DFT results

SrGaO(BO<sub>3</sub>) (Pbam) by DFT (r2SCAN) => density of states effective mass for electrons 0.50 m0, electron effective density of states (Nc) at room temperature 8.9e+18 cm⁻³, energy separation between the two lowest conduction bands 0.48 eV, m<sub>h</sub> 4.9 m0, valence-band density-of-states effective mass 4.4 m0, effective density of states at the valence band edge at room temperature 2.3e+20 cm⁻³
LiSr<sub>3</sub>NbO<sub>6</sub> (R-3c) by DFT (r2SCAN) => density of states effective mass for electrons 3.9 m0, electron effective density of states (Nc) at room temperature 1.9e+20 cm⁻³, energy separation between the two lowest conduction bands 0.00 eV, m<sub>h</sub> 3.3 m0, valence-band density-of-states effective mass 7.1 m0, effective density of states at the valence band edge at room temperature 4.7e+20 cm⁻³
RhSe6Cl3 (R-3c) by r2SCAN+rVV10 => density of states effective mass for electrons 3.2 m0, electron effective density of states (Nc) at room temperature 1.4e+20 cm⁻³, energy separation between the two lowest conduction bands 0.00 eV, m<sub>h</sub> 1.7 m0, valence-band density-of-states effective mass 3.0 m0, effective density of states at the valence band edge at room temperature 1.3e+20 cm⁻³
Tl2GaPaCl8 (P2/m) by r2SCAN+rVV10 => density of states effective mass for electrons 26 m0, electron effective density of states (Nc) at room temperature 3.4e+21 cm⁻³, energy separation between the two lowest conduction bands 0.23 eV, m<sub>h</sub> 2.6 m0, valence-band density-of-states effective mass 3.9 m0, effective density of states at the valence band edge at room temperature 2e+20 cm⁻³